Within BEEF-vdW, the (100) orthorhombic Co<sub>2</sub>PtNi<sub>4</sub> surface in Imm2, no. 44 (film thickness 5.1 Å) is found to have a computed electronic band gap of 0.0 eV.
Within HSE06 hybrid DFT, the (10-10) trigonal TaWN surface in P31m, no. 157 (film thickness 18.0 Å) is found to have a computed electronic band gap of 0.0 eV.
Within r2SCAN meta-GGA, monoclinic RbCuTe<sub>3</sub> in C2/c, no. 15 is found to have a computed electronic band gap of 0.0 eV.
tetragonal LiPdH in P4/mmm, no. 123 was studied in GGA-PBEsol, where its computed electronic band gap equals 0.0 eV.
the (100) orthorhombic YScAg<sub>4</sub> surface in Cmmm, no. 65 (film thickness 5.1 Å) was studied in rev-vdW-DF2, where its computed electronic band gap equals 0.0 eV.
the (10-11) rhombohedral Nb<sub>4</sub>VSn<sub>2</sub> surface in R-3m, no. 166 (film thickness 8.0 Å) was studied in GGA-PBEsol, where its computed electronic band gap equals 0.0 eV.
Within HSE06 hybrid DFT, the (10-10) surface of Co2Ag in P-3m1 (9.1 Å film) is found to have a computed electronic band gap of 0.0 eV.
the (11-20) hexagonal ordered HfSb<sub>0.25</sub>As<sub>0.5</sub>P<sub>0.25</sub> surface in P-6m2, no. 187 (film thickness 9.4 Å) was studied in r2SCAN meta-GGA, where its computed electronic band gap equals 0.0 eV.